Calculated properties

At the r2SCAN meta-GGA level, Sn on Ga's site near the interface of amorphous Al2O3 on β-Ga2O3(-201) (0.5 Å into β-Ga2O3 from interface 1) (remark: one site in one model; shallow levels aren't counted) shows a stable charge across the gap of β-Ga2O3 of 1 e.

According to r2SCAN on r2SCAN+rVV10 geometries, a surface Si atom (bonded to 4 Si; 1.9 Å below the adsorbate-free surface's top heavy atom; one of 2 alike) beside reacted InMe3 (split into CH3In (on Si) and 2 × CH3 (on Si)) on (2×2) adatom and rest-atom reconstruction of bare Si(111) (surface coverage 0.65 nm⁻²) (remark: the real surface's full reconstruction is left out; other products may be lower) has a ground-state QTAIM charge of Si of 0.00 e and a Bader charge of Si with the core hole (hole charge included) of -1.42 e.

At the PBEsol on rescaled r2SCAN geometries level, an additional F atom in a-Ta50C25N25 (no ZPVE, mean of per-cell values) (remark: not checked against measurements; a site's energy may be too low, if the glass itself settled; a most stable site has a host atom moved to another place, and a lower one may have been missed; the glass itself settled at a site, which makes this unsure; a learned potential made the glass) shows a lowest site solution energy per atom referenced to gaseous F2 of -3.58 eV.

According to PBEsol on HSE06 geometries, Si on the Ga site adjacent to Mn on the Ga site in alpha-GaN (charge 0, spin 5/2, about Cs symmetry, nucleus: Ga with 4 N at 1.90 to 2.03 Å, 3.17 Å from the atom with the most spin, mean of 2 alike) has a ⁶⁹Ga quadrupolar coupling constant C_Q of 16.1 MHz and a ∫(ρ↑ − ρ↓) dV over the atom's Voronoi cell of 0.011 electrons.

At the HSE06 hybrid DFT level, Hf on Al's site in Ga3AlP4 (P-43m) (an ordered alloy) (remark: spin-orbit coupling matters here, and is left out; less sure for a partly filled d or f shell; a charge may not be stable; this method missed its lab check) shows a trap level E_t − E_v (0/-1) of 2.22 eV and a trap depth E_c − E_t (0/-1) of 0.07 eV.

At the rev-vdW-DF2 level, atomic I adsorbed on Ni/Si-terminated NiSi(111) precovered with 1.7 CH2CHCH2 per nm² (1.16 nm² cell) shows a shortest interfacial I–Si bond, adsorbate I to surface Si of 2.53 Å.

According to ωB97M-V/SMD//B3LYP-D4 with 12 explicit outer waters, the redox pair [TiOCl3(H2O)2]⁻ (oxidized form) / [TiCl3(OH)2(H2O)]²⁻ (reduced form) in aqueous solution (remark: the method's mean absolute error on like measurements is 0.19 V) has an E°_red (vs. SHE) of -0.13 V.

At the RPBE ΔSCF on r2SCAN+rVV10 geometries level, a C atom (in C6O5W; bonded to O and W; one of 5 alike) of reacted W(CO)6 (split into C6O5W (on Al) and O (on Al)) on adsorbate-free Al(111) (surface coverage 0.91 nm⁻²) (remark: its lab check passed, but had no case like this; other products may be lower) shows a BE(C 1s) relative to the Fermi edge with single-line experimental calibration of 285.86 eV.

According to TASK on r2SCAN+rVV10 geometries, an orthorhombic (Pca2_1) Hf0.5Zr0.5O2(001) ferroelectric capacitor with Mo(110) electrodes at zero bias (8 cation planes thick, ordered alloy, bcc Mo strained to fit the film, abrupt single-domain model, polarization counted from cubic fluorite, with Mo in place of all the outermost cations and 1 O added for each outermost cation at its top interface, at the bottom electrode) (remark: the same calculation in r2SCAN+rVV10 missed its lab check; sensitive to spin; includes any change in the interface's bonding) has a change in electron Schottky barrier height on polarization reversal (P away from minus toward the electrode) of 0.26 eV.

At the r2SCAN meta-GGA level, boron trapped by the tungsten vacancy in WN (Pm-3m) (B at a site neighboring 3 N) shows a ħω_min of the three B normal modes (frozen host) of 65 meV, a second-lowest of the three local vibrational mode energies of B (host atoms fixed) of 98 meV and a highest B vibrational frequency ħω in the rigid-lattice approximation of 133 meV.

At the r2SCAN meta-GGA level, interstitial As (As(i)) diffusion in alpha-quartz GeO2 (path: the lowest for long-range travel, charge -1) (remark: not checked against measurements) shows a barrier height for migration of 1.51 eV.

According to r2SCAN meta-GGA, a free-standing wire, 0.93 nm across and running along [010], of Ru2Si (Pnma) (modeled as a periodic Ru14Si7 cell of 21 atoms) (remark: this method missed its lab check on elements' work functions; magnetic here, unlike the bulk, perhaps spuriously) has a work function of 4.50 eV.

According to DFT (PBEsol), the band of the bend of NH bonded to two Si (one mode per cell) at the reacting site after the step N-H* + N-HfCl3* → (N)2HfCl2* + HCl (earlier: HfCl4 binds at N-H and loses Cl as HCl) on β-Si3N4(0001) with 6.0 NH2 and 6.0 NH per nm² (1.5 nm² cell) (remark: not checked against measurements; another conformer than in r2SCAN+rVV10; the product may have lower forms; rough, from few k-points) has an in-plane infrared intensity I_x + I_y per cell of 170 km/mol.

At the r2SCAN meta-GGA level, Rh in solid solution in HfC (Fm-3m) (chemical-potential range limited by precipitation of the pure elements or by vacancies forming spontaneously, without other compounds as competing phases) (remark: this method missed its lab check) shows an activation energy for C-vacancy-mediated diffusion at equilibrium under Hf-rich conditions, referenced to the most stable site of 3.01 eV and a Q (V_C mechanism, equilibrium, C-rich, from the most stable site) of 7.07 eV.

At the PBE0-D3(BJ)/SMD//B3LYP-D4 level, H3PO4-induced splitting of SiF3-OSi(OH)3 (SiO2 model cluster) at its Si–O bond under aqueous conditions (associative attack at 1 molar etchant, with 4 more water molecules included explicitly) (remark: this method missed its lab check) shows a G_rel of the reactant complex (RC) at 25 °C, with the infinitely separated reactants set to zero of 8.6 kJ mol⁻¹, a Gibbs free energy of the first transition state (Si-O bond formation) relative to the separated reactants at 25 °C of 20.6 kJ mol⁻¹, a G(first intermediate, adduct) − G(separated reactants) at 25 °C of 1.6 kJ mol⁻¹, a Gibbs energy of the Si–O bond-forming transition state (TS2) at 25 °C measured from the reactants at infinite separation of 31.1 kJ mol⁻¹, a ΔG of the second intermediate vs. separated reactants (adduct, 25 °C) of 22.1 kJ mol⁻¹ and a free energy of the H-transfer transition state TS3 relative to the isolated reactants at 25 °C of 32.6 kJ mol⁻¹.

According to r2SCAN meta-GGA, AlP (F-43m) with a substitutional selenium concentration of 1.5×10²¹ cm⁻³ (6.25% of the phosphorus sublattice) (regularly spaced neutral dopants, constrained to the pristine r2SCAN cell, no SO coupling) (remark: not checked against measurements) has a free electrons per dopant of 1.

At the HISS level, Cu on the Sn site in rutile SnO2 (net magnetization 3 μB (q = 0), 2 μB (q = -1)) (remark: the spin is unsure; such values missed their lab check) shows a Franck–Condon shift d_FC in charge state 0, from the geometry of charge state -1 of 1.23 eV, a Huang–Rhys S of the final charge state 0 after a vertical transition at the geometry of charge state -1 of 35, an effective phonon energy ħΩ in charge state 0, along the 0/-1 configuration coordinate of 30 meV, a Franck–Condon shift d_FC in charge state -1, from the geometry of charge state 0 of 1.26 eV, a Huang–Rhys S of the final charge state -1 after a vertical transition at the geometry of charge state 0 of 33 and an effective phonon energy ħΩ in charge state -1, along the 0/-1 configuration coordinate of 33 meV.

At the r2SCAN-D4/SMD//B3LYP-D4 level, the solution-phase oxidation by HO2⁻ of the Ge–Si linkage in GeH(OH)2–SiH3 (a cluster mimicking SiGe, with water as solvent) (3 additional explicit water molecules, 1 M etchant, stepwise oxidation) (remark: this method missed its lab check; ωB97M-V's barriers for Ge and SiGe are far above those from measured etch rates) shows a Δ‡G at 25 °C (greatest increase from the reactants or any preceding local minimum, counting those off the path) of 15.2 kJ mol⁻¹.

According to HSE06-D3(BJ)//r2SCAN+rVV10, the reaction Cu* + Cl* + CH4(g) → Cu(CH3)* + HCl(g) at a top Cu atom (originally bonded to 3 Cl) on CuCl (110) (surface area of 1.60 nm² per cell) (remark: not checked against measurements; the whole slab distorted, so it may not be the real surface) has a reaction energy of the ligand's uptake of 1.86 eV.

At the HSE06 on r2SCAN geometries level, an O atom (bonded to 1 In and 2 Ga; 3.45 Å from the defect) at interstitial H (charge +1; as a hydroxyl; nearest metals In at 2.6 Å, In at 2.6 Å, In at 2.6 Å, Zn at 2.7 Å and Zn at 3.0 Å) in amorphous InGaZnO4 (cooled at 3 K/ps) (remark: such values missed their lab check; a learned potential made the glass) shows a C_Q(¹⁷O) of 4.39 MHz.

According to ωB97M-V/SMD//B3LYP-D4 with 12 explicit outer waters, the acid dissociation [VO(NH3)(H2O)4]²⁺ ⇌ [VO(NH3)(OH)(H2O)3]⁺ + H⁺ in water (remark: this method missed its lab check; the method's mean absolute error on like measurements is 1.6 log units) has a pK_a at 25 °C of 5.2 and a standard Gibbs energy of reaction (Δ_rG°) at 25 °C of 29.5 kJ mol⁻¹.

At the r2SCAN meta-GGA level, P diffusion along the fcc Ir Σ3[1-10](111) STGB (remark: this method missed its lab check) shows a ΔE_sub of P relative to the most stable P state there of 0.00 eV and an energy of the P–vacancy pair on the Ir lattice sites above the P ground-state configuration there of 0.22 eV.

At the r2SCAN molecular dynamics level, the recoil ejection of Al(OH) from the surface of hydroxylated α-Al2O3(1-102), with 4.1 terminal OH and 4.1 bridging OH per nm² (COM kick to Al(OH) along the outward normal, E_recoil = 20.88 eV, 5 Al-O bonds to slab, group's Al at depth 2.26 Å from topmost atom, A_cell = 1.22 nm², T = 0 K, one run) shows a restoring force on Al(OH) at 5.63 fs of 4.47 eV/Å, a restoring force on Al(OH) at 11.48 fs of 6.59 eV/Å, a restoring force on Al(OH) at 17.89 fs of 7.08 eV/Å, a restoring force on Al(OH) at 25.24 fs of 6.59 eV/Å, a restoring force on Al(OH) at 32.32 fs of 5.93 eV/Å and a restoring force on Al(OH) at 42.82 fs of 2.28 eV/Å.

At the HSE06 ΔSCF on r2SCAN+rVV10 geometries level, a Si atom (bonded to F and 3 C) of intact adsorbed SiMe3F on hydroxylated monoclinic HfO2(-111) surface (2.3 terminal OH/nm², 2.3 bridging OH/nm²) (surface coverage 0.76 nm⁻²) (remark: its lab check passed, but had no case like this; at best metastable, as a reacted form is lower) shows a Si 2p3/2 BE (vs. E_vac of the adsorbate-free surface, one-point calibration to experiment) of 107.15 eV.

At the LAK on r2SCAN geometries level, In-site-doped In2O3 (Ia-3) with [Pb]/([Pb] + [In]) = 1.56% (4.8×10²⁰ cm⁻³) (neutral dopant in a periodic supercell, site coordinated by 6 O, undoped r2SCAN lattice parameters, site symmetry 2, without SOC) (remark: not checked against measurements; another form is close in energy, and other methods may prefer it; the mass is rough, as the band is strongly mixed) shows a relative band velocity at E_F (doped/undoped, with the dopant-array band-folding correction) of 0.73.

At the r2SCAN ΔSCF on r2SCAN+rVV10 geometries level, an F atom (bonded to Ta of the surface) of reacted CH3F (split into CH3 (on Ta) and F (on Ta)) on clean, distorted cubic TaN(100) surface (surface coverage 0.65 nm⁻²) (remark: not checked against measurements; the thin slab distorts; the surface is metastable, as it has a lower form; the slab is probably too thin, so it may be 0.4 eV off; other products may be lower) shows a BE(F 1s) + Φ(adsorbate-free surface) − BE(F 1s, F bonded to C in CH3F gas) of -5.24 eV, a F 1s BE shift, initial-state part (adsorbate-free surface WF added, reference: F bonded to C in gas-phase CH3F) of -1.39 eV and an electronic relaxation part of the work-function-corrected fluorine 1s XPS shift vs. F attached to C in CH3F vapour (Φ of the adsorbate-free surface added) of -3.85 eV.

At the r2SCAN with semicore states level, an O atom (bonded to 1 In and 2 Ga at 1.84 to 2.14 Å) (the lower in coupling of 2 such) in a-In-Ga-O (cation ratio In:Ga = 1:5) (quenched, defect-free, sample ID 3) (remark: such values missed their lab check; a learned potential made the glass) shows a C_Q(¹⁷O) of 4.53 MHz.

At the DD-PBE0 on HSE06 geometries level, Li on the Mg site adjacent to Li on the Mg site in MgO (Fm-3m) (charge 0, spin 1, about D2h symmetry, nucleus: Mg with 6 O at 2.04 to 2.12 Å, 2.1 Å from the atom with the most spin, mean of 4 alike) (remark: HSE06, which gave the structure, may spread the hole too far; the isotropic part lacks core polarization) shows an isotropic HFCC of magnesium-25 of 1.99 MHz and a ²⁵Mg axial hyperfine parameter b (A∥ = a + 2b) of -0.34 MHz.

At the vdW-DF2 level, MoCl5 adsorbed on bare Ti(0001) (coverage 0.84 per nm², intact) (remark: the same calculation in r2SCAN+rVV10 missed its lab check; at best metastable, as a reacted form is lower in r2SCAN+rVV10) shows a binding energy to the surface (negative if bound) of -7.42 eV.

According to r2SCAN molecular dynamics, the recoil ejection of SiH from the surface of fully H-passivated, Si-terminated 4H-SiC(0001), one H per top Si (kick 25° from the outward normal at a random open azimuth to the group SiH as a whole, which has 3 Si-C bonds to the surface and whose Si lies 1.49 Å below the highest atom, 0.98 nm² cell at 0 K, one trajectory after a recoil of 14.91 eV) has a peak restoring force F_max on SiH of 7.40 eV/Å, a height gain of the SiH at peak restoring force of 0.950 Å, a polar ejection angle θ of SiH at the moment of escape of 56 deg, a parallel kinetic energy E_∥ of SiH on clearing the surface of 1.85 eV, an E_kin (rot. + vib.) of the outgoing SiH as it escapes the surface of 0.01 eV and a slab kinetic energy as SiH clears the surface of 1.18 eV.

According to LAK with a full core hole on r2SCAN geometries, an O atom (neighbours Ga at 1.75 Å (which has 3 O), In at 2.15 Å (5 O), In at 2.26 Å (7 O); 2.79 Å from the defect) at an O vacancy (charge +2; the missing O was bonded to 2 Ga; nearest metals Ga at 2.2 Å, Ga at 2.7 Å, Ga at 2.9 Å, In at 3.4 Å and In at 3.5 Å) in a-In-Ga-O (cation ratio In:Ga = 1:2) (broadened by 1 eV, energy scale aligned to the experimental peak of ZnO) (remark: such values missed their lab check; a learned potential made the glass) has an O K-edge onset energy (σ = 0.25 Mb) of 530.42 eV, an O K-edge XAS centroid (528–548 eV) of 538.50 eV, an O K-edge XAS peak position (1st of 7 peaks) of 531.0 eV, an E_peak (O K-edge XAS, 2nd of 7 peaks) of 532.2 eV, an E_peak (O K-edge absorption, peak 3 of 7) of 534.0 eV and an oxygen K-edge absorption peak energy (4th of 7 peaks) of 537.3 eV.

At the harmonic transition-state theory on r2SCAN+rVV10//rev-vdW-DF2 level, the reaction SiCH3* → CH3* + Si* on Co/Si-terminated CoSi(100) precovered with 6.8 N per nm² (in-plane cell area 1.17 nm²) (remark: the same calculation in rev-vdW-DF2 missed its lab check on clean surfaces' barriers; the surface itself rearranges; the layer rearranges into a lower form than its reference; the layer has a lower arrangement that the search missed; counts from the reactant's rearranged layer; may include a further rebuilding of the surface; the slab's lower magnetic state isn't used) shows a log10(k_1/s⁻¹), forward step, T = 200 °C of -0.4, a log10(k_1/s⁻¹), forward step, T = 300 °C of 1.9 and a log10(k_1/s⁻¹), forward step, T = 400 °C of 3.5.